Calculated properties

Bi solute atom in the Σ7 (321)/[-111] symmetric tilt GB in face-centred cubic Cu, A = 0.96 nm² per solute by RPBE (remark: only its sign in r2SCAN was checked against measurements) → solute-induced change in the work of separation per solute atom in the Rice-Wang model, solute staying where cleavage leaves it (negative = embrittling) -1.05 eV
Sb at the Σ13 (510)[001] symmetric tilt grain boundary in bcc Mo, A = 0.76 nm² per solute by RPBE (remark: only its sign in r2SCAN was checked against measurements) → solute-induced change in the work of separation per solute atom in the Rice-Wang model, solute staying where cleavage leaves it (negative = embrittling) -1.90 eV